- W-for-Al substitution at the Σ5 (210)[001] symmetric tilt grain boundary in RuAl of CsCl type, substitutional at the most compressed Al site, one solute per 1.19 nm²: r²SCAN (remark: not checked against measurements) ΔE<sub>seg</sub> from a substitutional site in bulk RuAl (negative = attractive) 1.40 eV
- aluminum on Ru sites in the RuAl(110) / Ta-terminated WC-type TaN(0001) coincidence interface, antisite on the most compressed Ru position, 1 antisite per 1.51 nm² of interface area, 6:10 surface unit-cell matching, 24.7° relative rotation, TaN strains 1.6% and -0.5%: r²SCAN (remark: not checked against measurements; an idealized interface, with no sites tried inside the TaN) ΔE<sub>seg</sub> from a substitutional site in bulk RuAl (negative = attractive) 0.81 eV
- Cu substituting for Ru at the coincidence interface of RuAl(110) with Ti(0001), substituting on the most compressed Ru site, one solute atom per 1.26 nm², matched at 10:18 surface cells, rotated by 5.3°, Ti strained by -2.2% and -4.2%: r²SCAN (remark: not checked against measurements; an idealized interface, with no sites tried inside the Ti) ΔE<sub>seg</sub> from a substitutional site in bulk RuAl (negative = attractive) 0.12 eV
- tantalum on Al sites in the RuAl(110) / Ti-terminated TiN(111) coincidence interface, one impurity atom per 1.64 nm², near-coincidence match of 13:21 surface cells, in-plane rotation 11.3°, misfit accommodated by straining TiN 1.7% and -1.2%: RPBE (remark: not checked against measurements; an idealized interface, with no sites tried inside the TiN) solute binding energy at the most stable site relative to a substitutional site in bulk RuAl, negative if bound 0.03 eV